{"formula": "cyclo[C(CH2CH3)CH2CH2CH2CH2CH2]* → cyclo[C(CH2CH3)CH2CH2CH2CH2CH]* + H* on Mo(111)", "xc": "harmonic transition-state theory on rev-vdW-DF2", "remark": "this method missed its lab check on barriers", "log₁₀ of the forward rate constant k_f (s⁻¹) at 200 °C": 10.9, "log₁₀ of the forward rate constant k_f (s⁻¹) at 300 °C": 11.2, "log₁₀ of the forward rate constant k_f (s⁻¹) at 400 °C": 11.4, "log10 k_b (s⁻¹ per site, unit coverages) at 300 °C": 5.9}
{"formula": "the reaction CH3C(C)CH2* → CH3C(C)CH* + H* on Ru(10-15)", "xc": "harmonic transition-state theory on rev-vdW-DF2", "remark": "this method missed its lab check on barriers", "log₁₀ of the forward rate constant k_f (s⁻¹) at 200 °C": 10.9, "log₁₀ of the forward rate constant k_f (s⁻¹) at 300 °C": 11.3, "log₁₀ of the forward rate constant k_f (s⁻¹) at 400 °C": 11.7, "log10 k_b (s⁻¹ per site, unit coverages) at 300 °C": 7.3}